Computed values

Compound  System  Method  Remark  Quadrupole coupling C_Q of ²H [MHz]  Field-gradient asymmetry η
amorphous InGaZnO4  H atom (of a hydroxyl; nearest O at 0.995 and 1.73 Å; its O has Ga at 1.87 Å (which has 5 O), In at 2.10 Å (6 O)) at interstitial H (charge +1; as a hydroxyl; nearest metals Ga at 2.3 Å, In at 2.6 Å, Ga at 2.6 Å, Zn at 2.7 Å and Ga at 2.9 Å)  HSE06 on r2SCAN geometries  such values missed their lab check, which had only other elements; a learned potential made the glass  0.204  0.12